| crystal | space group | method | remark | highest-frequency Γ mode without LO–TO splitting [cm⁻¹] |
|---|---|---|---|---|
| Si4CGe3 | P-4m2 | DFT-HSE06 | without LO-TO splitting | 590 |